DFT results

Crystal  Space group  System  observed  Functional  Remark  Result
Ag2MgGeSe4  I-4  at 300 K  -  r2SCAN+rVV10  -  lattice thermal conductivity along the a axis 0.43 W/(m·K); phonon thermal conductivity along b 0.43 W/(m·K); c-axis phonon thermal conductivity kph 0.39 W/(m·K)
SrCaGa2Si2  P63/mmc  -  -  r²SCAN  -  unscreened plasma frequency 3.1 eV; rms Fermi velocity 0.45 ×10⁶ m/s; density of states at the Fermi level for both spins 0.43 per eV per atom; dimensionless electron–phonon coupling (EPC) strength λ 1.08; transport EPC parameter 1.01; phonon energy ħω where cumulative λtr(ω) reaches λtr/2 9.0 meV
BaZnGa6  P4/mmm, #123  -  -  r²SCAN  -  ρ(300 K) 20.0 μΩ-cm
Zr3O3N2  Cm, #8  free holes  -  HSE06+SOC  -  thermopower at 300 K for a doping level of 1e+18 cm⁻³ 702 μV K⁻¹; thermopower at 300 K for a doping level of 1e+19 cm⁻³ 504 μV K⁻¹; thermopower at 300 K for a doping level of 1e+20 cm⁻³ 308 μV K⁻¹; thermopower at 300 K for a doping level of 1e+21 cm⁻³ 119 μV K⁻¹
SrRuN3  P2/m, #10  at T = 300 K  -  r²SCAN  metallic, and in good metals electrons carry most of the heat; the lattice part leaves out scattering by electrons, so may be too high  κL ∥ a (within one 100 nm grain) 3.2 W/(m·K); κL ∥ b (within one 100 nm grain) 1.7 W/(m·K); lattice thermal conductivity along the c axis within a single 100 nm grain 2.9 W/(m·K)
Ga3O3(AsO4)  R3m  -  -  r²SCAN  -  maximum Pockels coefficient r_max 2.20 pm/V; maximum n³r 14.2 pm/V; maximum electro-optic figure of merit n³r/ε (ε along the field) 1.54 pm/V
YPdAs  Pnma, #62  -  -  r2SCAN+SOC  The undoped crystal's own electrons and holes change the coefficient by 10 μV/K or more up to 10¹⁹ per cm³ at 300 K, up to 10²⁰ at 600 K and up to 10²⁰ at 900 K, and the second set's often at heavier doping and lower temperature too. Those values, of which some even have their sign reversed, hang on the gap, and on giving electrons and holes the same relaxation time. r2SCAN can close a real gap. HSE06 gives these bands a gap of 0.02 eV  S_undoped(300 K) with DOS scattering 36 μV K⁻¹; S_undoped(600 K) with DOS scattering 61 μV K⁻¹; S_undoped(900 K) with DOS scattering 65 μV K⁻¹
MgBeS2  I-42d, #122  CB electrons  -  r2SCAN+SOC  -  thermopower at 300 K for a doping level of 1e+18 cm⁻³ -380 μV K⁻¹; thermopower at 300 K for a doping level of 1e+19 cm⁻³ -191 μV K⁻¹; thermopower at 300 K for a doping level of 1e+20 cm⁻³ -57 μV K⁻¹
BaV2O6 (barium metavanadate)  P-31m, #162  CB electrons  -  HSE06+SOC  -  largest ratio of power factor to scattering time at 300 K 21 ×10¹⁰ W/(m K² s); largest ratio of power factor to scattering time at 600 K 39 ×10¹⁰ W/(m K² s); largest ratio of power factor to scattering time at 900 K 52 ×10¹⁰ W/(m K² s)
KFeSe2  C2/c  -  -  r2SCAN+rVV10 and HSE06  -  centre of the most intense infrared absorption band 245 1/cm; infrared intensity IIR of the strongest IR-active phonon 208 km/mol; total intensity of the IR-active modes 451 km/mol; maximum polar-mode LO frequency ωLO 303 1/cm
WO3 (tungsten trioxide)  Pnma, #62  -  WO3 (P21/c): electronic permittivity = 5 (300 K), refractive index = 2.3, size of the birefringence = 0.42 (single crystal, 298 K, maximum birefringence, modified Chaulnes method)  HSE  -  electronic contribution to the dielectric constant 6.92; refractive index (RI) 2.63; Δn 0.036; reflectance in the transparent region below the gap 0.202; electronic polarisability 8.27 Å³ per formula unit
NaZnAs  P4/nmm, #129  at T = 300 K  -  r²SCAN  -  cutoff frequency for 50% of the phonon heat transport in 100 nm grains 72 1/cm; cutoff frequency for 90% of the phonon heat transport in 100 nm grains 157 1/cm